DFT-PBEsol run on orthorhombic In2AlAs2Sb in Imm2, (010) facet, 6.5 Å film finished: surface energy = 0.61 J/m²
DFT-PBE run on cubic LiCrRu2 in Fm-3m, (110) facet, 4.1 Å film (remark: doubtful) finished: surface energy = 1.99 J/m²